DFT results

According to EAM (force field), the Ti-W compound Ti₇W₅ [Cmmm] ((001) in-plane biaxial strain of -3%) has an elastic strain energy of 22.11 meV per atom and an average of the two in-plane principal stresses (tension taken as positive) of -6.880 GPa.

According to PET-OMat-S (machine-learned potential), α-Na₂O₄U ([100]–[010] shear strain: +3%) has an elastic strain energy of 1.058 meV per atom and a stress in shear of 0.781 GPa.

At the r2SCAN level, CaIn2SiO6 [Cc] (-3.6% biaxial strain in the (001) plane, other dimensions held) shows an elastic strain energy of 27.27 meV per atom and an average of the two in-plane principal stresses (tension taken as positive) of -9.577 GPa.

According to PET-OMAD-S (machine-learned potential), MoSi2-type PdTi₂ [I4/mmm] ([100]–[001] shear strain: +2.25%) has an elastic strain energy of 2.148 meV per atom and a stress in shear of 1.952 GPa.

At the PET-MAD-S 1.6 (machine-learned potential) level, In2Al2BP5 [Cm] (-1.2% biaxial strain in the (010) plane) shows an elastic strain energy of 3.381 meV per atom and an average of the two in-plane principal stresses (tension taken as positive) of -2.244 GPa.

At the MACE-MPA-0 (machine-learned potential) level, the magnesium cadmium zinc oxide Mg₃CdZn₃O₇ [R3m] ((0001) in-plane biaxial strain of -1.2%) shows an elastic strain energy of 2.474 meV per atom and an average of the two in-plane principal stresses (tension taken as positive) of -2.600 GPa.

According to SevenNet-l3i5 (machine-learned potential), the nickel silicide Ni₇Si [Fm3̄m] (-1.2% uniaxial strain parallel to [111]) has an elastic strain energy of 1.335 meV per atom and a uniaxial stress (tension positive) of -3.325 GPa.

According to PBEsol, the calcium vanadium oxide CaV₂O₆ [C2/m] ((001) in-plane biaxial strain of +1.2%) has an elastic strain energy of 0.752 meV per atom and an average of the two in-plane principal stresses (tension taken as positive) of 0.957 GPa.

At the PBEsol level, the Ni-Au-Cu-Sn compound Ni₂Au₃CuSn₆ [P3̄1m] ((0001) in-plane biaxial strain of +1%) shows an elastic strain energy of 1.582 meV per atom and an average of the two in-plane principal stresses (tension taken as positive) of 1.543 GPa.

At the r2SCAN level, Ag₆AsO₈P [R3] ((101̄0) in-plane biaxial strain of -1.5%) shows an elastic strain energy of 0.958 meV per atom and an average of the two in-plane principal stresses (tension taken as positive) of -0.578 GPa.

According to PBEsol, Cu2ZnSnS4 [I-4] (+1.6% biaxial strain in the (110) plane) has an elastic strain energy of 4.039 meV per atom and an average of the two in-plane principal stresses (tension taken as positive) of 2.148 GPa.

According to PET-MAD-S 1.6 (machine-learned potential), rhombohedral BaBiO₃ ([0001]–[112̄0] shear strain: +2.4%) has an elastic strain energy of 0.954 meV per atom and a stress in shear of 0.915 GPa.

At the PET-MAD-S 1.6+D3(BJ) (machine-learned potential) level, pyrite-type O₂Zn (+3% strain along [111], no Poisson relaxation) shows an elastic strain energy of 6.355 meV per atom and a uniaxial stress (tension positive) of 7.110 GPa.

According to r2SCAN, GeS₄Si [I4̄] (-3% (100) biaxial strain, out-of-plane dimension fixed) has an elastic strain energy of 11.75 meV per atom and an average of the two in-plane principal stresses (tension taken as positive) of -2.771 GPa.

According to PET-OMAD-S (machine-learned potential), the sodium beryllium arsenide NaBeAs [P6₃/mmc] ((101̄0) in-plane biaxial strain of -1%) has an elastic strain energy of 1.259 meV per atom and an average of the two in-plane principal stresses (tension taken as positive) of -1.106 GPa.

According to r2SCAN, As₂B₅N₃ [Cm] ((001) in-plane biaxial strain of +2%) has an elastic strain energy of 10.30 meV per atom and an average of the two in-plane principal stresses (tension taken as positive) of 9.347 GPa.

At the PET-MAD-S 1.6 (machine-learned potential) level, AlB₅N₆ [P3m1] (-3.6% (101̄0) biaxial strain, out-of-plane dimension fixed) shows an elastic strain energy of 52.09 meV per atom and an average of the two in-plane principal stresses (tension taken as positive) of -37.85 GPa.

According to HSE06+D3, Ga4Te2SeS [Pm] (+2% uniaxial strain along [010]) has an elastic strain energy of 2.624 meV per atom and a uniaxial stress (tension positive) of 1.482 GPa.

At the MACE-MPA-0+D3(BJ) (machine-learned potential) level, AsSe [P21/c] (-2% uniaxial strain along [010]) shows an elastic strain energy of 0.696 meV per atom and a uniaxial stress (tension positive) of -0.404 GPa.

At the LDA level, the magnesium zinc sulfide MgZnS₂ [P4̄m2] (+1.5% (001) biaxial strain, out-of-plane dimension fixed) shows an elastic strain energy of 4.055 meV per atom and an average of the two in-plane principal stresses (tension taken as positive) of 2.184 GPa.

At the BEEF-vdW level, the cadmium tin telluride CdSn₅Te₆ [C2/m] ((001) in-plane biaxial strain of +2%) shows an elastic strain energy of 4.363 meV per atom and an average of the two in-plane principal stresses (tension taken as positive) of 1.041 GPa.

At the PET-OMAD-S (machine-learned potential) level, the Nb-V-Ru-Zn compound NbVRu₄Zn₂ [P4/mmm] (-0.5% uniaxial strain parallel to [110]) shows an elastic strain energy of 0.338 meV per atom and a uniaxial stress (tension positive) of -1.552 GPa.

At the SevenNet-0 (machine-learned potential) level, CuCr2S4 [I41/amd] (-2% biaxial strain in the (001) plane) shows an elastic strain energy of 5.648 meV per atom and an average of the two in-plane principal stresses (tension taken as positive) of -2.702 GPa.

According to PBEsol, chalcopyrite-type CuN₂P ((100) in-plane biaxial strain of +1.6%) has an elastic strain energy of 4.326 meV per atom and an average of the two in-plane principal stresses (tension taken as positive) of 5.018 GPa.